First-principles data

TiVO4 (C2/m)
functional: DFT (PBEsol)
bulk modulus: 184 GPa

LaIr2Zn2B (P4/mmm), V_La^{0} defect, cell size N_atoms = 24
functional: r2SCAN+D3(BJ)-ATM
electronic DOS in a window of about ±0.4 eV centered on the Fermi energy: 0.338 states/eV per atom

(110) Co4Pt5Cu surface (P4/mmm), t_film = 7.6 Å
functional: HSE06 hybrid DFT
vacuum work function: 4.85 eV

(110) V2Pd3 surface (I4/mmm), t_film = 3.8 Å
functional: r2SCAN meta-GGA
electronic DOS in a window of about ±0.2 eV centered on the Fermi energy: 1.157 states/eV per atom

ordered ZnS0.75Te0.25 (P-4m2), O_i^{0} defect, cell size N_atoms = 32
functional: DFT (PBEsol)
greatest distance moved by any host atom: 0.905 Å

Cd4ZnS4Te (R3m), (11-20) surface, 6.2 Å film
functional: HSE06 hybrid DFT
computed Eg: 2.49 eV

Zn3S2Te (R3m), Al_Zn defect (next to 3 S and 1 Te), 1/12 substitution
functional: PET-MAD-S 1.6+D3(BJ) (machine-learned potential)
substitution energy: 0.54 eV

GeSi3 (I-42d), (110) surface, 3.9 Å film, hydrogen-capped
functional: LAK
E_vac − E_VBM: 5.29 eV

MnTeMoO6 (P21212)
functional: HSE06 hybrid DFT
remark: not the ground state
largest on-site spin moment: 4.591 μ_B

RuBi2O6 (C2/m), S_Bi defect (8-fold site), 1/8 substitution
functional: r2SCAN meta-GGA
substitution energy: 1.31 eV

TiNb2Mo5 (I4/mmm)
functional: r2SCAN meta-GGA
remark: doubtful
excess enthalpy over a mechanical mixture of Im-3m Ti3Mo5 and Im-3m Nb3Mo5: -6.211 meV per atom

V3C2 (R-3c), v_C^{0} defect, cell size N_atoms = 40
functional: mBEEF
electronic DOS in a window of about ±0.4 eV centered on the Fermi energy: 0.547 states/eV per atom

La2CuNiRu2Ge4 (C222)
functional: DFT (PBEsol)
formation enthalpy: -0.59 eV/atom

Sb2STe2, neutral S vacancy (3-fold site) in a sheet, 40-atom cell, from the pure elements
functional: HSE06 hybrid DFT
remark: doubtful: the cells may differ in a second way, such as a distortion that only some of them made, so their differences needn't come from the stated change
defect formation enthalpy ΔHf: 0.92 eV

(111) K2Po surface (Fm-3m), t_film = 14.3 Å
functional: HSE12
computed minimum vertical band gap: 2.574 eV

(11-20) Zr2TiN surface (P63/mmc), t_film = 4.8 Å
functional: HSE06 hybrid DFT
electronic DOS in a window of about ±0.2 eV centered on the Fermi energy: 0.627 states/eV per atom

WIr2In (P4/mmm), (110) surface, 16.1 Å film
functional: DFT-LDA
remark: doubtful: it includes the strain energy of another functional's geometry
surface energy σ: 2.75 J m⁻²

PdIn, (001) film, about 10 Å thick
functional: HSE12s
vacuum work function: 4.32 eV

(100) W6Mo surface (C2/m), t_film = 9.0 Å
functional: DFT (PBEsol)
electronic DOS in a window of about ±0.2 eV centered on the Fermi energy: 0.738 states/eV per atom

Rb4SeTe (R-3m)
functional: DFT (PBEsol)
elastic constant C33: 21.92 GPa
elastic constant C44: 6.80 GPa
ν (Hill average): 0.309
longitudinal sound velocity vl (polycrystalline): 2.590 km s⁻¹
polycrystalline transverse sound velocity: 1.362 km s⁻¹
elastic-constant Debye temperature TD: 126.6 K

(311) body-centered cubic Au surface, t_film = 3.4 Å
functional: SevenNet-0 (machine-learned potential)
surface energy σ: 0.87 J m⁻²
observed: Au (Fm-3m): mean surface energy = 1.41 J/m² (near melting point)

(001) scheelite LiYF4 surface, t_film = 8.0 Å
functional: HISS
E_vac − E_VBM: 11.22 eV

Pd2Pt3Ni2 (Fmm2)
functional: r2SCAN meta-GGA
magnetization M: 0.46 μB/atom

(110) Y2CuO4 surface (Cmce), t_film = 7.4 Å
functional: HSE06 hybrid DFT
electronic DOS in a window of about ±0.2 eV centered on the Fermi energy: 0.148 states/eV per atom

ScCoC2, (100) film, about 12 Å thick, with Ni for the outermost Co
functional: HISS
vacuum work function: 3.49 eV

(11-20) Ca2AuO2Br surface (R-3m), t_film = 5.7 Å
functional: r2SCAN+D4
E_vac − E_VBM: 4.21 eV

(100) Ba2MgAs2 surface (Cmc21), t_film = 4.5 Å
functional: HSE12s
remark: doubtful: it includes the strain energy of another functional's geometry
surface energy σ: 0.56 J m⁻²

CaHe2ZrF6 (Fm-3m), (110) surface, 12.1 Å film
functional: HSE06 hybrid DFT
computed minimum vertical band gap: 7.981 eV

CuBSSe (I212121), Al substituting for B, 1 in 10
functional: r2SCAN meta-GGA
substitution energy: -1.75 eV

(100) Nb4CrN5 surface (I4/m), t_film = 13.7 Å
functional: HSE06 hybrid DFT
computed Eg: 0.00 eV

L10 VIr, Nb_V defect, 1/16 substitution
functional: HSE06 hybrid DFT
electronic DOS in a window of about ±0.4 eV centered on the Fermi energy: 0.711 states/eV per atom

(11-20) Hf4ZnAlN2 surface (P-6m2), t_film = 8.0 Å
functional: MS0
vacuum work function: 3.15 eV